Computed values

Ta4Ir5Sb5 in I-4, at 300 K | DFT (r2SCAN) | median mean free path of heat-carrying phonons 100 nm | median group velocity of heat-carrying phonons 2.3 km/s | median phonon scattering time for heat-carrying modes 40 ps
ordered ZnSnAs0.5P1.5 in C2, evaluated at temperature T = 300 K | DFT (r2SCAN) | median mean free path of heat-carrying phonons 510 nm | median group velocity of heat-carrying phonons 2.8 km/s | median phonon scattering time for heat-carrying modes 170 ps